SrBi$_{2}$O$_{4}$ (space group C2/m, No. 12), Pb replacing Bi (PbBi), on the 4i (0.42, 0, 0.73) site / r²SCAN+rVV10 with HSE06 band edges / number of unpaired electrons in the +1 charge state: 0.00 / number of unpaired electrons in the 0 charge state: 1 / number of unpaired electrons in the -1 charge state: 0.00
rubidium triiodide (RbI$_{3}$) (space group Pnma, No. 62), Se replacing I (SeI), 4c lattice site at (0.13, 0.25, 0.54) in reduced coordinates / r²SCAN+rVV10 with HSE06 band edges / 300 K emission peak width (FWHM) for capture of a CBM electron by the 0 charge state: 0.43 eV
K$_{3}$Co$_{2}$F$_{7}$ (100) surface (space group C2, No. 5), outermost layer F, subsurface K, from the bulk band edges / r²SCAN+U / electron affinity: 0.82 eV
ZrTaS$_{4}$ (space group C2/m, No. 12) / r²SCAN+rVV10 / E$_{exf}$: 21.2 meV Å⁻² / energy per atom required to isolate a layer from the bulk: 75 meV atom⁻¹ / exfoliation energy from a more stable stacking: 21.4 meV Å⁻² / single-layer electronic density of states at the Fermi energy: 0.35 per eV per atom / Φ$_{monolayer}$: 5.31 eV
rhombohedral iron trifluoride (10$\bar{1}$4) surface, outermost layer F, subsurface FeF, from the bulk band edges / HSE06 / ionisation energy: 12.29 eV
In2Ge2O7 (space group Fd-3m), interstitial O, in the growth that favours it most / r²SCAN with HSE06 band edges / formation energy (E$_{F}$ = E$_{g}$/2): 3.29 eV
In$_{3}$GaN$_{4}$ (space group Cm, No. 8), N-on-Ga antisite defect (NGa), chemical potentials set by the host's decomposition products / r²SCAN with HSE06 band edges / formation energy E$_{f}$ of the defect with charge +2 for a Fermi level at the top of the valence band: 4.18 eV / formation energy E$_{f}$ of the defect with charge +1 for a Fermi level at the top of the valence band: 5.16 eV / formation energy E$_{f}$ of the defect with charge 0 for a Fermi level at the top of the valence band: 6.16 eV
SbS$_{2}$ (001) surface (space group C2/m, No. 12), outermost layer Sb, subsurface S / r²SCAN+rVV10 / E$_{surf}$: 0.26 J m⁻²
Cu4Zr7S16 (space group R3m), samarium dopant on a copper site, crystallographic site 3a located at 0, 0, 0.29 / r²SCAN with HSE06 band edges (remark: further charges may be stable; 4f levels left out) / transition level ε(1+/2+) measured from the VBM: 1.06 eV / transition level ε(1+/2+) measured down from the CBM: 0.03 eV / transition level ε(0/1+) measured from the VBM: 1.08 eV / transition level ε(0/1+) measured down from the CBM: 0.01 eV
BaP3 (space group C2/m), S on P's site, site 8j at 0.08 0.27 0.71 / r²SCAN+rVV10 with HSE06 band edges (remark: further charges may be stable) / transition level ε(1-/1+) measured from the VBM: 0.95 eV / transition level ε(1-/1+) measured down from the CBM: 0.22 eV
Zr$_{5}$Ti$_{7}$O$_{24}$ (space group Pc, No. 7), Eu replacing Zr (EuZr), Wyck. 2a, frac. coords. 0.78 0.25 0.72, most defect-favoring growth limit / r²SCAN with HSE06 band edges (remark: further charges may be stable) / formation energy (E$_{F}$ = E$_{g}$/2): 0.22 eV
FeGa4Al (space group I4/mcm), (110) surface, ending in 2 Ga over Ga and, on the other side, ending in Ga over FeAl / r2SCAN / γ$_{avg}$: 0.95 J m⁻² / mean tensile surface stress averaged over in-plane directions: 0.4 N/m
C14H16CoO9 (space group P-1) / HSE06 / calculated band gap energy E$_{g}$ of the free-standing monolayer: 3.70 eV
wolframite-type magnesium tungsten oxide (space group P2/c, No. 13) / r²SCAN with HSE06 band edges (remark: only lower bounds) / p-type pinning level above the valence band edge: 1.50 eV / n-type doping limit below the CBM: -0.08 eV
zinc-blende gallium(III) arsenide, O–O defect pair (OAs–OAs) / HSE06 / binding energy (positive means attraction) for O$_{\mathrm{As}}^{1+}$ + O$_{\mathrm{As}}^{1+}$ ⇌ (O$_{\mathrm{As}}$-O$_{\mathrm{As}}$)$^{2+}$: 0.07 eV
Ba2GeTe2Se2 (space group P21/m), Se on Ge's site / r²SCAN+rVV10 with HSE06 band edges (remark: further charges may be stable) / transition level ε(0/2+) measured from the VBM: 0.04 eV / transition level ε(0/2+) measured down from the CBM: 1.51 eV
Hg$_{5}$TeSe$_{4}$ (11$\bar{2}$0) surface (space group P3m1, No. 156), outermost layer Hg$_{5}$TeSe$_{4}$, subsurface Hg$_{5}$TeSe$_{4}$ / r²SCAN+rVV10 / E$_{surf}$: 0.24 J m⁻²
PrNi$_{4}$Cd (311) surface (space group F$\bar{4}$3m, No. 216), outermost layer Ni, subsurface Pr / r2SCAN / E$_{vac}$ − E$_{F}$: 3.47 eV
Mg$_{3}$Te$_{2}$Se (space group Cc, No. 9), Te-on-Se antisite defect (TeSe) / r²SCAN+rVV10 with HSE06 band edges / transition level ε(0/1+) measured from the VBM: 0.14 eV / transition level ε(0/1+) measured down from the CBM: 3.06 eV
alpha-quartz SiO2 (space group P3221), F on O's site next to Zr on Si's site / HSE06 (remark: the host may rearrange around F_O(0)) / binding energy (positive means attraction) for neutral defects: 0.61 eV
thulium oxide iodide (TmOI) (space group P4/nmm, No. 129), O-on-I antisite defect (OI) / DD-RSH-CAM (remark: 4f levels left out) / transition level ε(1-/1+) measured from the VBM: 1.71 eV / transition level ε(1-/1+) measured down from the CBM: 3.27 eV
β-lanthanum scandium borate (10$\bar{1}$1) surface (space group R32, No. 155), outermost layer O, subsurface O and Sc and, on the other side, outermost layer O, subsurface O and B / r2SCAN / γ$_{avg}$: 0.91 J m⁻² / position of filled surface states above the valence band edge: 0.58 eV / mean tensile surface stress averaged over in-plane directions: 1.3 N/m
CaO$_{3}$ (space group Aea2, No. 41), neutral missing O atom (VO), Wyckoff 4a, (x, y, z) = (0, 0, 0.47), O-rich chemical potentials / r2SCAN / ΔM$_{tot}$: 0.0 μB
Al5C3N (space group P63/mmc), (10-10) surface, ending in Al3C2 over Al4C2N2, from the bulk band edges / r2SCAN / electron affinity: 2.96 eV
BiSb3Te6 (space group R-3m), Bi and Sb on each other's sites, charge: 0 / r²SCAN+rVV10 / ΔE for site exchange of a nearby atom pair: -0.01 eV
wurtzite aluminium nitride, Mg–C defect pair (MgAl–CN) / HSE06 (remark: C_N–Mg_Al(+5) can rearrange into a lower defect; C_N–Mg_Al(+5) may not be converged; C_N(+5) may not be converged) / binding energy (positive means attraction) for C$_{\mathrm{N}}^{5+}$ + Mg$_{\mathrm{Al}}^{0}$ ⇌ (C$_{\mathrm{N}}$-Mg$_{\mathrm{Al}}$)$^{5+}$: 2.89 eV
CsK$_{2}$Sc(PO$_{4}$)$_{2}$ (01$\bar{1}$1) surface (space group P$\bar{3}$m1, No. 164), outermost layer half a plane of CsO$_{2}$, subsurface K / r2SCAN / outward shift δz of outer Cs atoms with respect to mid-slab: -0.11 Å
K$_{2}$Tl$_{2}$Se$_{2}$S (space group C2/m, No. 12) / r²SCAN+rVV10 / average volume per atom: 31.9 Å³/atom
CdZn$_{3}$O$_{4}$ (space group P3m1, No. 156), neutral missing Zn atom (VZn), 1b position, (x, y, z) = (1/3, 2/3, 0.26), Zn-rich chemical potential / r2SCAN / defect formation energy (no ionic relaxation): 6.56 eV
Ba$_{3}$CaZn$_{2}$ (101) surface (space group P4mm, No. 99), outermost layer BaCa, subsurface Ba / r2SCAN / E$_{vac}$ − E$_{F}$: 2.66 eV
GaAl$_{3}$Sb$_{4}$ (space group P$\bar{4}$3m, No. 215), Ga-on-Al antisite defect (GaAl), Δμ at the growth limit of lowest defect ΔH$_{f}$ / r²SCAN+rVV10 with HSE06 band edges / formation energy E$_{f}$ of the defect with charge 0 for a Fermi level at the top of the valence band: -0.02 eV
perovskite lanthanum rhodium oxide, Rh-on-La antisite defect (RhLa) / r²SCAN with HSE06 band edges / transition level ε(1-/0) measured from the VBM: 1.57 eV / transition level ε(1-/0) measured down from the CBM: 0.57 eV